r2SCAN+rVV10 run on cubic ErSb(100)/cubic Ge(110), fit 2 (remark: this method failed a lab check: work of separation) finished: separation work = 1.09 J/m^2
r2SCAN+rVV10 run on cubic LuPd(110)/hexagonal Ru(10-11), fit 2 finished: separation work = 4.09 J/m^2, closest atomic contact across the interface = 2.61 Å, contact potential across the interface = -1.52 eV
r2SCAN+rVV10 run on cubic InSb(100)/cubic SrSe(100), fit 2 finished: separation work = 0.613 J/m^2, closest atomic contact across the interface = 2.87 Å, interface dipole = 1.16 eV
r2SCAN+rVV10 run on tetragonal AlInAs2(001) [zincblende (100)]/cubic IrP3(100) finished: separation work = 1.10 J/m^2, closest atomic contact across the interface = 2.38 Å, interface dipole = -1.38 eV
r2SCAN+rVV10 with HSE06 band edges run on Ir(001) deposited on WO3(001) finished: n-type Schottky barrier = 0.351 eV
DFT-r2SCAN run on Cd3Ru on ZrO2 (remark: a learned potential made the glass) finished: Φ_m,vac (separated metal slab) = 3.83 eV, work of adhesion W_ad for rigid separation = 0.572 J/m^2
r2SCAN+rVV10 run on L12 NbRh3(100)/tetragonal Ba2ZrO4(001) (remark: this method failed a lab check: work of separation) finished: separation work = 1.30 J/m^2
HSE06 + spin-orbit coupling run on Ge0.875Sn0.125/Si0.28125Ge0.71875 on Si0.5Ge0.5(001) finished: conduction band step from Ge0.875Sn0.125 to Si0.28125Ge0.71875 = 0.0273 eV, valence band step from Si0.28125Ge0.71875 to Ge0.875Sn0.125 = 0.549 eV, calculated energy gap of Si0.28125Ge0.71875 = 0.870 eV
r2SCAN with hybrid band edges run on NbYO4/GaN (remark: a learned potential made the glass) finished: valence band offset (barrier for holes) = 1.34 eV
r2SCAN+rVV10 run on hexagonal WS2(0001)/orthorhombic BaTiO3(100) finished: separation work = 0.519 J/m^2, closest atomic contact across the interface = 2.83 Å, interface dipole = -0.318 eV
r2SCAN+rVV10 run on bilayer MnSe2 (remark: this method failed a lab check: work of separation) finished: interfacial work of separation = 0.304 J/m^2
r2SCAN+rVV10 with HSE06 band edges run on Pm-3m CuAu3(110) on P-3m1 CaMg2N2(10-11), fit 2 (remark: this method failed a lab check: a barrier's change between two metals on one substrate) finished: n-type Schottky barrier = 2.09 eV, p-type Schottky barrier = 1.22 eV